[r²SCAN+rVV10] antipolar Pbca ZrO₂ (011) slab in vacuum (7 cation layers), 10.1 x 5.3 x 5.1 Å reference cell for hkl, uncovered surfaces (remark: not checked against measurements): γ_surf (mean of both faces) = 1.94 J/m^2, ΔE vs. bulk monoclinic (P21/c) = 659.3 meV per cation, E(parent bulk) − E(monoclinic P21/c bulk) = 21.0 meV per cation, magnitude of the vacuum-level step across the film = 0.00 eV
[B2GP-PLYP-D3(BJ)//ωB97X-D3(BJ)] dissociative electron attachment to gas-phase Si(SiH₃)F yielding F⁻ and Si(SiH₃) (remark: not checked against measurements): thermodynamic threshold (T = 0 K) = 2.56 eV
[ωB97M-V//ωB97X-D3(BJ)] Cl⁻ formation from gaseous SiF₃Cl by electron-induced ion-pair dissociation, leaving SiF₃⁺ (remark: not checked against measurements): thermodynamic threshold (T = 0 K) = 10.52 eV
[PBE0-D3(BJ)//ωB97X-D3(BJ)] reaction RuH(CO)₄(g) + e⁻ → RuH(CO)₃⁺(g) + CO(g) + 2e⁻ (remark: not checked against measurements): thermodynamic threshold (T = 0 K) = 8.88 eV
[rev-vdW-DF2] CF3CHO adsorbed on Ir(111): ΔZPE of adsorption = 0.04 eV, Bader charge on the adsorbate (net) = -0.60 e, change in work function due to adsorption of one adsorbate per 1.03 nm² = 0.16 eV, top harmonic vibrational frequency of the adsorbed species = 2931 cm⁻¹
[r²SCAN] near-interface oxygen vacancy in a-SiO₂/a-InGaZnO₄, structural model 2, a-SiO₂ side, 5.7 Å from interface 1, site with 2 Si nearest neighbors (remark: one site in one model; the same calculation in HSE06 missed its lab check): +2/0 CTL referenced to the VBM of amorphous InGaZnO₄ = 0.78 eV
[harmonic transition-state theory on r²SCAN+rVV10//rev-vdW-DF2] reaction Ir(C2H4)2(Cp)* + H* → Ir(C2H4)2* + CpH* on Si-terminated IrSi(011) (axes b < a < c) (remark: the same calculation in rev-vdW-DF2 missed its lab check on barriers; the path may rise further; only an estimate, as no saddle converged): lg(k_rev/s⁻¹) at 300 °C, site-normalised, unit coverages = -18.9
[rev-vdW-DF2] substitutional P on the Si site 3.5 Å below the Ni-terminated δ-Ni₂Si(100) surface, axes chosen so that b < a < c: z(P) − z(top atoms of clean surface) = -3.40 angstrom, off-center displacement of P = 0.14 angstrom, P–Ni nearest-neighbour distance = 2.18 angstrom, partial charge on P from Bader analysis = -0.23 e, Δr_max (host atoms) = 0.17 angstrom
[r²SCAN on HSE06 geometries] C [Fd-3m], Mg_{C} defect, charge 0, spin 1, about C3v symmetry, nucleus: C with 4 C at 1.48 to 1.56 Å, 1.48 Å from the atom with the most spin, mean of 3 alike (remark: in a test radical the isotropic part was over 25% off the all-electron value): ¹³C Fermi contact term a = -7.38 MHz, dipolar part of the ¹³C hyperfine interaction, (A∥ − A_iso)/2 = 0.99 MHz
[r²SCAN+rVV10] NbOI₂-structured monolayer NbOCl₂, under +2% biaxial strain, relaxed from a polar initial structure (remark: this method missed its lab check): polar displacement of the metals along the metal-oxygen chain axis = 0.180 Å
[ωB97M-V//ωB97X-D3(BJ)] gaseous Ir(C5Me5)⁻, anion of: (pentamethylcyclopentadienyl)iridium: spin multiplicity of the lowest electronic state = 4
[transition-state theory on RPBE with PBEsol's prefactor] single Ru adatom on Cu(111) with Co in a quarter of its top layer (remark: not checked against measurements; the added element's arrangement is assumed): hopping rate per path in the easiest direction at 25 °C = 0.0099 s⁻¹, hopping rate per path in the easiest direction at 100 °C = 7.0 s⁻¹, hopping rate per path in the easiest direction at 250 °C = 12000 s⁻¹, hopping rate per path in the easiest direction at 400 °C = 770000 s⁻¹
[transition-state theory on ωB97M-V//r²SCAN+rVV10] a-Si₃N₄ with 4.3 NH₂/nm² and 4.3 NH/nm², reaction Mo(CO)6 → Mo(CO)5* + CO at a full inhibitor layer of butanal (bound by butanal → C4H8O*; 0.9 per nm²), 1.16 nm² slab cell, gas phase at 10 Pa (remark: not checked against measurements; its edge-sharing tetrahedra may be unusually reactive; one patch of a glass that a learned potential made; the slab has a lower form; with estimated vibrations): Arrhenius parameter E_a for the rate constant from the adsorbed state at 250 °C = 1.19 eV, lg(k/s⁻¹) for the reaction starting from the adsorbed state, 250 °C = 0.7, log k_b (base 10, backward reaction, s⁻¹) at 250 °C = 5.5, log10 of the reactive sticking probability at 250 °C = -10.4
[optB88-vdW//rev-vdW-DF2] the reaction Ta(Cp)* → Ta* + (Cp)* on Al-terminated Al3Ta(110) (remark: the same calculation in rev-vdW-DF2 missed its lab check): activation energy from the adsorbed reactant = 2.51 eV
[r²SCAN] interstitial H near the interface of orthorhombic HfO2(100) on amorphous SiO2, 0.8 Å into the amorphous SiO2 from interface 2, bonded to 1 O at charge +1, bonded to 2 Hf at charge -1 (remark: one site in one model; its depth differs with its charge; the same calculation in HSE06 missed its lab check): Fermi energy, from the orthorhombic HfO₂ VBM, at which charge states +1 and -1 are equally stable = 3.87 eV
[r²SCAN] o-Hf₀.₅Zr₀.₅O₂ (Pca2₁, polar), ε_biax = -3%, (001) film, one Hf₁₆Zr₁₆O₆₄ SQS, monodomain, axes: 1 long, 3 along P (P = 0 in fluorite) (remark: not checked against measurements; functionals disagree widely): piezoelectric coefficient e33 = -0.34 C m⁻²
[r²SCAN] WSi₂ (C11b), (112)[1-10] symmetric tilt GB, As on Si site, on an Si site in the boundary plane, one solute per 0.82 nm² (remark: not checked against measurements; the solute relaxes over 1 Å off that site): E_seg relative to a substitutional site in bulk WSi₂ (negative if bound) = -0.80 eV
[PBE0-D3(BJ)] the gas-phase reaction AlH2(dmap) → AlH(CH3N(CH2)CH2CH(CH3)O) + H2, dmap: 1-dimethylamino-2-propoxide: imaginary frequency of the transition state (magnitude) = 1214 cm⁻¹, transition-state C–H bond length for the bond being broken = 1.608 angstrom, transition-state Al–H bond length for the bond being broken = 1.817 angstrom, forming H–H bond length in the transition state = 1.003 angstrom
[ωB97M-V//r²SCAN+rVV10] otherwise H-terminated 4H-SiC(0001), reaction C2H4(g) → C2H4* (addition to dangling bonds; one C atom bonds to each site) at two neighbouring top atoms (bare Si and bare Si), slab model with a 0.98 nm² lateral cell (remark: not checked against measurements; its electronic state is in doubt): reaction energy from separated reactants to product = -4.35 eV
[HSE06 ΔSCF on r²SCAN geometries] beta-Ga₂O₃, Al_{Ga}-Si_{Ga} pair, charge +1, on the Ga site with 6 O at 1.94 to 2.07 Å and the Ga site with 4 O at 1.84 to 1.87 Å, atom: Si with 4 O at 1.65 to 1.66 Å, part of the defect (remark: such values missed their lab check; the frozen core may make Si's shifts 10 to 20% too large): ΔE_B(Si 2p) relative to Si_Ga (q = +1) = 0.00 eV
[rev-vdW-DF2] the reaction Ni(CH3N(CH3)CH2C(CH3)O)(dmap)* → Ni(dmap)* + CH3N(CH3)CH2C(CH3)O* on Ni/Si-terminated NiSi(111), dmap: 1-dimethylamino-2-propoxide (remark: the saddle has no imaginary mode on a rigid slab; the surface itself rearranges; further bonds break past the saddle): transition-state Ni–N bond length for the bond being broken = 3.29 angstrom, net atomic Bader charges summed over the adsorbate in the transition state = -2.27 e, ZPVE correction to the forward barrier height = -0.05 eV
[binary-encounter-Bethe (BEB) theory on Hartree-Fock orbitals with an ωB97M-V threshold] gaseous InMe2Br, name: bromodimethylindium (remark: not checked against measurements): total electron-impact ionization cross section at 10 eV = 0.0775 Å², total electron-impact ionization cross section at 12 eV = 0.887 Å², total electron-impact ionization cross section at 15 eV = 2.59 Å², total electron-impact ionization cross section at 20 eV = 5.94 Å², total electron-impact ionization cross section at 30 eV = 10.1 Å², total electron-impact ionization cross section at 50 eV = 13.4 Å²
[r²SCAN+rVV10] bare NiAl (110) substrate, O atom (in CO; bonded to C) of reacted CO2 (split into O (on Al and Ni) and CO (on Ni)), coverage = 1.08/nm2 (remark: other products may be lower): internuclear distance of the oxygen-carbon bond = 1.15 angstrom, perpendicular height above the outermost heavy atom of the adsorbate-free substrate = 2.9 angstrom
[r²SCAN+rVV10] trimethyl(pyrrolidino)silane adsorbed on bare RuO2(110), coverage 0.85 per nm², intact (remark: the slab's magnetism is unchecked; the slab's magnetism is probably much exaggerated; at best metastable, as a reacted form is lower in r2SCAN+rVV10): shortest N_ads–Ru_surf bond distance = 2.48 angstrom, largest change in Si-N bond length on adsorption = 0.104 angstrom, largest change in C-N bond length on adsorption = 0.056 angstrom, largest change in C-H bond length on adsorption = -0.025 angstrom
[r²SCAN+rVV10] La-substituted Al₀.₆₇Sc₀.₃₃N in the layered hexagonal phase, kept flat, with La at 16.7% cation-site occupancy, in-plane lattice fixed to that of wurtzite (0001) at +3% biaxial strain, one Al₂₄Sc₁₆La₈N₄₈ special quasirandom structure (remark: not checked against measurements): cell length a = 3.519 angstrom, unit-cell edge c = 4.668 angstrom
[GGA-PBEsol] tin-alloyed rutile TiO₂ containing 1 Sn in place of Ti per 8 formula units, pseudomorphic (110) film on SnO₂, Cm symmetry, referred to the ideal rutile axes with a ≤ b (remark: the same calculation in r2SCAN+rVV10 missed its lab check; the cell is polar, so this may be a frozen ferroelectric's response; r2SCAN+rVV10 missed a lab check of how strain shifts anatase's soft mode; undoped rutile TiO2 comes out much too soft): soft-mode frequency (E ∥ a) = 24 cm⁻¹, frequency of the b-polarised soft phonon = 24 cm⁻¹, frequency of the soft mode polarized along c = 125 cm⁻¹, ratio of the soft-mode dielectric strength to the ionic permittivity along a = 0.51, ratio of the soft-mode dielectric strength to the ionic permittivity along b = 0.51, Δε_soft/ε_ion along c = 0.43
[r²SCAN] amorphous In-Ga oxide (In:Ga = 2:1), Ga atom (bonded to 4 O; 3.44 Å from the defect) at an O vacancy holding one H (charge -1; as H on metal; the missing O was bonded to 2 In and 1 Ga; nearest metals In at 1.4 Å, In at 1.9 Å, Ga at 2.2 Å, In at 3.4 Å and In at 3.4 Å) (remark: such values missed their lab check; a learned potential made the glass; metals trap two of the electrons, and in HSE06 such forms are almost never as stable as charge +1): ⁷¹Ga quadrupole coupling C_Q (eQV_zz/h) = -13.9 MHz, η (EFG) = 0.65
[HSE] amorphous InGaZnO4 of low density (4.75 g/cm³) (remark: a learned potential made the glass): In-projected weight of the lowest unoccupied molecular orbital (LUMO) = 23 %, Ga-projected weight of the lowest unoccupied molecular orbital (LUMO) = 11 %, Zn-projected weight of the lowest unoccupied molecular orbital (LUMO) = 14 %, O-projected weight of the lowest unoccupied molecular orbital (LUMO) = 52 %
[optB88-vdW//rev-vdW-DF2] reaction Al(C2H5)3* + TiCpCl3* → Al(C2H5)3Cl* + TiCpCl2* on Al-terminated γ-TiAl(110) (remark: the same calculation in rev-vdW-DF2 missed its lab check; only an estimate, as no saddle converged): E_a relative to separately adsorbed reactants = 0.28 eV
[HSE06 ΔSCF on r²SCAN geometries] amorphous Ga-Zn oxide (Ga:Zn = 1:5), O atom (neighbours Ga at 1.81 Å (which has 5 O), Ga at 1.83 Å (4 O), Zn at 1.92 Å (4 O); 3.01 Å from the defect) at an O vacancy holding one H (charge -1; as H on metal; the missing O was bonded to 2 Ga and 1 Zn; nearest metals Ga at 1.7 Å, Zn at 1.8 Å, Ga at 2.5 Å, Zn at 3.1 Å and Zn at 3.3 Å) (remark: not checked against measurements; a learned potential made the glass; metals trap two of the electrons, and in HSE06 such forms are almost never as stable as charge +1; without the cell's charged background, about 0.2 eV higher per unit of positive charge): O 1s XPS binding energy shift vs. the mean over O atoms in the defect-free film = -0.39 eV
[PBEsol on r²SCAN geometries] AlN [P6₃mc], Y_Al at the PSF on the (11-20) plane, R = 1/2[1-101], q = 0 (remark: not checked against measurements): E_seg at the site nearest the fault plane, negative for binding = -0.489 eV
[HSE06 on r²SCAN geometries] amorphous indium gallium zinc oxide with an atomic ratio of In:Ga:Zn = 4:2:3, In atom (bonded to 5 O at 2.04 to 2.20 Å), melt-quench model no. 3, without defects (remark: such values missed their lab check, which had only other elements; a learned potential made the glass): ¹¹⁵In NMR quadrupolar coupling parameter C_Q = -213 MHz